DFT results

Within HSE06, H interstitial close to the Si(001)/Si3N4 interface (1.6 Å from interface 2 into the Si, q = +1: bonded to 2 Si, q = -1: bonded to 1 Si) (remark: one site in one model; this method missed its lab check) is found to have an ε(+1/-1) − E_VBM, Si of 1.10 eV, a distance of the (+1/-1) trap level below EC of Si of 0.03 eV, a (+1/-1) charge transition level above the VBM of amorphous Si3N4 of 2.52 eV and an EC − Et (+1/-1, a-Si3N4) of 1.92 eV.

the wet-etch step in which aqueous HF2⁻ breaks the Si-O bond of the SiO2 cluster model Si(OSiH3)(OH)F-OSiH3 (explicit solvation by 3 further H2O, 1 mol dm⁻³ etchant, by an associative mechanism) was studied in r²SCAN-D4/SMD//B3LYP-D4 (remark: this method missed its lab check; the change with temperature is unreliable), where its log₁₀(k_TST/s⁻¹) per bond (80 °C, [etchant] = 1 M) equals 5.8.

a single Nb adatom on one layer of pseudomorphic Nb on W(110) was studied in transition-state theory on RPBE with r²SCAN+rVV10's prefactor (remark: not checked against measurements; the added element's arrangement is assumed), where its jump rate per path along the easiest diffusion direction at 25 °C equals 2.1e+07 s⁻¹, its jump rate per path along the easiest diffusion direction at 100 °C equals 2.1e+08 s⁻¹, its jump rate per path along the easiest diffusion direction at 250 °C equals 2.9e+09 s⁻¹ and its jump rate per path along the easiest diffusion direction at 400 °C equals 1.2e+10 s⁻¹.

polar o-ZrO2 co-doped on the cation sublattice with Al (12.5%) and Nb (12.5%) (zero external stress, one Zr24Al4Nb4O64 SQS supercell, one domain, index 1 for the long axis and 3 for the polar axis, pointing along P relative to fluorite) was studied in PBEsol (remark: not checked against measurements), where its elastic constant C44 equals 66 GPa, its elastic constant C55 equals 47 GPa and its elastic constant C66 equals 85 GPa.

Within HSE06 on r²SCAN geometries, an O atom (bonded to 2 In, 1 Ga and 1 Zn; 2.43 Å from the defect) at an O vacancy (charge +2; the missing O was bonded to 3 In and 1 Ga; nearest metals Ga at 2.1 Å, In at 2.3 Å, In at 2.4 Å, In at 2.8 Å and Zn at 2.9 Å) in amorphous multicomponent oxide with In, Ga and Zn cations in a mole ratio of 3:2:1 (remark: such values missed their lab check; a learned potential made the glass; includes a lasting rearrangement of the glass; the sign means little, as η is near 1) is found to have a ¹⁷O quadrupolar coupling constant C_Q of 3.14 MHz.

the surface reaction CH3NC(CH3)NC_ads → CH3CNCH3_ads + CN_ads over Cu(111) was studied in RPBE//rev-vdW-DF2, where its Ea from the adsorbed reactant equals 1.60 eV.

Within transition-state theory on rev-vdW-DF2//r²SCAN+rVV10, bis(cyclopentadienyl)dimethylhafnium adsorbed on amorphous MoO3 slab with a surface OH density of 4.1 per nm², modeling the native oxide on molybdenum (cell footprint 1.46 nm²) (remark: not checked against measurements; one patch of a glass that a learned potential made) is found to have an Arrhenius desorption activation energy of the intact molecule at 250 °C of 0.66 eV, a decadic logarithm of the molecular desorption rate constant in s⁻¹ at 150 °C of 10.3, a decadic logarithm of the molecular desorption rate constant in s⁻¹ at 250 °C of 11.8 and a decadic logarithm of the molecular desorption rate constant in s⁻¹ at 350 °C of 12.8.

Within LAK on r²SCAN geometries, an H atom (neighbours Zn at 1.75 Å (which has 4 O), In at 2.12 Å (5 O); nearest O at 2.40 and 2.56 Å) with the most spin in its sphere at interstitial H (charge 0; as H on metal; nearest metals Zn at 1.7 Å, In at 2.1 Å, Zn at 3.0 Å, Zn at 3.3 Å and In at 3.4 Å) in amorphous In-Zn oxide (In:Zn = 2:1) (remark: a learned potential made the glass; the structure isn't a minimum in HSE06; this form is never the stable one in HSE06) is found to have a ¹H a_iso of 745 MHz, a principal ¹H hyperfine coupling constant of least magnitude of 742 MHz, a middle eigenvalue of the ¹H hyperfine matrix (ordered by magnitude) of 743 MHz and a principal ¹H hyperfine coupling constant of greatest magnitude of 749 MHz.

Within ωB97M-V/SMD//B3LYP-D4, the first transition state in the aqueous oxidation of the Ge-Si bond of Ge(OH)3-SiH3 (a cluster model of SiGe) by peracetic acid (3 further explicit waters, etchant at 1 mol/L, multistep oxidation; at this point: Si-O forms and 2 H transfers) is found to have a Ge-Si Wiberg bond order (bond to the leaving group) of 0.87, an IAO partial charge of the central Ge of 1.27 e and an IAO atomic charge on the departing Si atom of 0.53 e.

the gas-phase dissociation Mn(MeCp)(CO)3 → Mn(MeCp)(CO)2 + CO was studied in r²SCAN-D4//ωB97X-D3(BJ) (remark: not checked against measurements; the double hybrid and the other functionals disagree; a ground state's spin is unsure), where its bond cleavage energy at 0 K equals 2.45 eV.

the gas-phase dissociation InMe2(hfac) → InMe2 + hfac (hfac: hexafluoroacetylacetonato) was studied in r²SCAN-D4//ωB97X-D3(BJ) (remark: not checked against measurements), where its bond cleavage energy at 0 K equals 4.37 eV.

Within ωB97M-V//ωB97X-D3(BJ), the gas-phase dissociation Ni(CO)3(py)⁻ → Ni(CO)2(py)⁻ + CO (py: pyridine) (remark: not checked against measurements) is found to have a reaction energy for dissociation at 0 K of 0.71 eV.

an extra Al atom in amorphous SnO2 (charge +3, Fermi level at mid-gap, mean over cells' lowest sites) was studied in HSE06 on r²SCAN geometries (remark: not checked against measurements; a learned potential made the glass), where its formation energy with μ_Al set to the energy of an isolated Al atom equals -12.26 eV.

Within HSE06, a Cl interstitial defect in CuAu-I ordered InGaAs2 [P-4m2, No. 115] (ordered alloy, at the energy minimum of the migration path) (remark: a rival form or path lies close; not checked against measurements) is found to have a lowest principal elastic dipole moment at charge +1 and EF = Ev (positive sign: defect expands the lattice) of 5.3 eV, an elastic dipole tensor, middle principal component, q = +1, EF at VBM, positive if the defect expands the lattice of 6.4 eV and an elastic dipole tensor, max. principal value (q = +1, EF at VBM, > 0 for expansion) of 20.1 eV.

An O atom (bonded to 1 In, 2 Ga and 1 Zn; 3.14 Å from the defect) at an O vacancy holding one H (charge -1; as H on metal; the missing O was bonded to 1 In and 2 Zn; nearest metals Zn at 1.6 Å, Zn at 1.9 Å, In at 2.0 Å, Zn at 3.0 Å and Zn at 3.1 Å) in amorphous multicomponent oxide with In, Ga and Zn cations in a mole ratio of 1:1:2 was studied in LAK on r²SCAN geometries (remark: such values missed their lab check; a learned potential made the glass; it may ionize in a larger cell; metals trap two of the electrons, and in HSE06 such forms are almost never as stable as charge +1), where its ¹⁷O quadrupolar coupling constant C_Q equals 3.12 MHz.

Within LAK on r²SCAN geometries, an O atom (bonded to 2 In, 1 Ga and 1 Zn; 3.87 Å from the defect) at an O vacancy holding one H (charge +1; as H on metal; the missing O was bonded to 1 In, 1 Ga and 1 Zn; nearest metals Ga at 1.8 Å, Zn at 2.1 Å, In at 2.4 Å, Zn at 3.0 Å and Ga at 3.5 Å) in a-InGaZnO4 (remark: such values missed their lab check; a learned potential made the glass; includes a lasting rearrangement of the glass) is found to have a ¹⁷O quadrupolar coupling constant C_Q of -2.29 MHz.